Calculated properties

With DFT-PBEsol, we obtain for Zr3ZnP [Cmcm] a lattice constant a of 3.912 Å, a lattice constant b of 10.25 Å, a lattice constant c of 9.560 Å, a density of 6.414 g/cm³, a mean distance to the nearest neighbour of 2.573 Å and a mean distance from Zr to its 4 nearest neighbours of 2.660 Å. Calculations on Y3RhPd2In2Sn [Cm] with DFT-r2SCAN yield a lattice constant a of 7.681 Å, a lattice constant b of 13.26 Å and a lattice constant c of 3.804 Å. With DFT-r2SCAN, we obtain for Ge substituting for C (next to 3 Mo and 3 Zr) in Zr2TiMoC4 [R3m] (1 in 16) a lattice constant a of 3.262 Å, a lattice constant c of 31.41 Å and a change in volume per atom of 4.202 %. With DFT-r2SCAN, we obtain for a substitutional Pd impurity at the Pt site in LaPt4Ag [F-43m] (1 in every 16 substituted) a lattice constant a of 7.635 Å, a mean distance from the doped site to its 6 nearest neighbours of 2.708 Å and a change in volume per atom of -0.082 %. Calculations on La2Pd4InAl [P-3m1] with DFT-r2SCAN yield a lattice constant a of 4.552 Å and a lattice constant c of 9.570 Å. Calculations on a substitutional Ni impurity at the Fe site in TiFePt2 [P4/mmm] (1 in every 8 substituted) with DFT-r2SCAN (remark: doubtful) yield a lattice constant a of 3.869 Å, a lattice constant c of 3.820 Å, a mean distance from the doped site to its 12 nearest neighbours of 2.718 Å and a change in volume per atom of -0.447 %. With r²SCAN+D3(BJ), we obtain for InSb5Te9 [P3m1] a lattice constant a of 4.279 Å and a lattice constant c of 30.70 Å. With r²SCAN+D3(BJ), we obtain for As substituting for Se (site 4 of 7) in Hf2Zr3Se7Te3 [P1] (1 in 14) a lattice constant a of 3.812 Å, a lattice constant b of 9.253 Å, a lattice constant c of 11.94 Å, a mean distance from the doped site to its 3 nearest neighbours of 2.635 Å and a change in volume per atom of -1.178 %. With DFT-r2SCAN, we obtain for BaAu2SnS4 [I222] a lattice constant a of 6.556 Å, a lattice constant b of 7.952 Å and a lattice constant c of 8.223 Å. With DFT-PBEsol, we obtain for tetragonal perovskite KMnF3 [I4/mcm] (remark: not the ground state) a lattice constant a of 5.866 Å, a lattice constant c of 8.417 Å, a density of 3.463 g/cm³, a mean distance to the nearest neighbour of 2.228 Å and a mean distance from K to its 12 nearest neighbours of 2.953 Å. As measured, it has a = 5.885, c = 8.376 Å (tetragonal, below Tc1, 95 K). As measured, KMnF3 (perovskite, Pm-3m) has a density of 3.42 g/cm³. With DFT-r2SCAN, we obtain for a substitutional Au impurity at the Cu site (4-fold site) in Ca2MgCu3As4 [P-4m2] (1 in every 12 substituted) a lattice constant a of 4.253 Å, a lattice constant c of 10.41 Å, a mean distance from the doped site to its 4 nearest neighbours of 2.742 Å and a change in volume per atom of 0.828 %. Calculations on L21 HfNi2Al with DFT-r2SCAN yield a lattice constant a of 6.042 Å. Experiment gives HfNi2Al (Fm-3m) a = 6.081 Å (Cu2MnAl type). With DFT-PBEsol, we obtain for GeS2 [Pc] a lattice constant a of 6.796 Å, a lattice constant b of 22.56 Å, a lattice constant c of 6.797 Å and a β of the conventional cell of 107.4 °. With DFT-r2SCAN, we obtain for a substitutional Cu impurity at the Pt site in PtPd6Au [P4/mmm] (1 in every 4 substituted) a lattice constant a of 3.936 Å, a lattice constant c of 7.833 Å, a mean distance from the doped site to its 12 nearest neighbours of 2.733 Å and a change in volume per atom of -0.634 %. With DFT-r2SCAN, we obtain for Pd substituting for Si in FeSi-type RuSi [P213] (12.5% Pd) a lattice constant a of 4.727 Å, a mean distance from the doped site to its 13 nearest neighbours of 2.724 Å and a change in volume per atom of 1.424 %. Calculations on Sr2CN2F2 [P-3m1] with DFT-r2SCAN yield a lattice constant a of 4.032 Å and a lattice constant c of 8.355 Å.